{"formula": "AuCs6H2Br3", "sg": "C2/m", "xc": "r²SCAN+rVV10 shifted to the HSE06 gap", "refractive index extrapolated to infinite wavelength": 1.72, "electronic dielectric constant": 2.96, "refractive index n (λ = 589 nm)": 1.77, "Δn(λ → ∞)": 0.002, "optical anisotropy Δn (589 nm)": 0.002, "Abbe value": 20}
{"formula": "IrCaAs", "sg": "Cmcm", "xc": "r2SCAN", "C44 [GPa]": 41.7, "C55 [GPa]": 65.0, "C66 [GPa]": 63.5}
{"formula": "CaZnSb2", "sg": "Pnma", "xc": "r²SCAN+rVV10", "spectral reflectance R(λ) at 450 nm [%]": 51, "spectral reflectance R(λ) at 550 nm [%]": 37, "spectral reflectance R(λ) at 633 nm [%]": 38, "spectral reflectance R(λ) at 650 nm [%]": 39}
{"formula": "Rh3TaTi4", "sg": "P4/mmm", "xc": "r2SCAN", "closest Ti–Rh contact distance [Å]": 2.66, "closest Ti–Ta contact distance [Å]": 2.80}
{"formula": "Y2PdGe", "sg": "Amm2", "xc": "r2SCAN", "closest Pd–Ge contact distance [Å]": 2.78, "closest Y–Ge contact distance [Å]": 2.97, "closest Y–Pd contact distance [Å]": 2.97}
{"formula": "Nb5Ti5Ge6", "sg": "Amm2", "xc": "r2SCAN", "ρλ product along the least favorable axis [×10⁻¹⁶ Ω m²]": 40.8}
{"formula": "LaFe2Ga3", "sg": "Cmcm", "xc": "r2SCAN", "g(EF) [per eV per atom]": 0.48}
{"formula": "NaBi3O4Cl2", "sg": "Amm2", "xc": "r2SCAN", "energy above the convex hull [meV per atom]": 0.0, "cohesive energy of the solid [eV per atom]": 3.71, "theoretical density [g cm⁻³]": 7.03, "formation energy E_f calculated with spin–orbit coupling (SOC) [eV per atom]": -1.389}
{"formula": "NaPH", "sg": "P1", "xc": "r2SCAN", "energy above the convex hull [meV per atom]": 42, "cohesive energy of the solid [eV per atom]": 2.58, "theoretical density [g cm⁻³]": 1.57}
{"formula": "Am2CoBaS5", "sg": "I4/mcm", "xc": "HSE06", "theoretical bandgap energy [eV]": 1.15}
{"formula": "SnF4", "sg": "I4_1/a", "xc": "r²SCAN + SOC", "energy separation of the spin-split valence bands [meV]": 0.00, "VB spin-splitting coefficient α [eV Å]": 0.00, "spin-orbit-induced spin splitting in the conduction band [meV]": 0.00, "conduction-band spin-splitting constant α [eV Å]": 0.00}
{"formula": "AlSCl", "sg": "Pca2_1", "xc": "r²SCAN+rVV10 shifted to the HSE06 gap", "refractive index extrapolated to infinite wavelength": 1.91, "electronic dielectric constant": 3.65, "refractive index n (λ = 589 nm)": 1.95, "Δn(λ → ∞)": 0.051, "optical anisotropy Δn (589 nm)": 0.059, "Abbe value": 32}
{"formula": "InAu4Ba", "sg": "C2/m", "xc": "r2SCAN", "spectral reflectance R(λ) at 450 nm [%]": 56, "spectral reflectance R(λ) at 550 nm [%]": 62, "spectral reflectance R(λ) at 633 nm [%]": 67, "spectral reflectance R(λ) at 650 nm [%]": 68}
{"formula": "CrPd7Cu4", "sg": "C2/m", "xc": "r2SCAN", "atomic volume [Å^3/atom]": 13.8}
{"formula": "Ba3Sn2P4", "sg": "C2/c", "xc": "r²SCAN + SOC", "energy separation of the spin-split valence bands [meV]": 0.00, "VB spin-splitting coefficient α [eV Å]": 0.00, "spin-orbit-induced spin splitting in the conduction band [meV]": 0.00, "conduction-band spin-splitting constant α [eV Å]": 0.00}
{"formula": "Ga2MgGe", "sg": "P4/mmm", "xc": "r2SCAN", "volume-normalised absorption cross-section of a small spherical particle in water over 400–700 nm [μm²/μm³]": 5.8, "volume-normalised absorption cross-section of a small spherical particle in water over 700–1350 nm [μm²/μm³]": 1.1}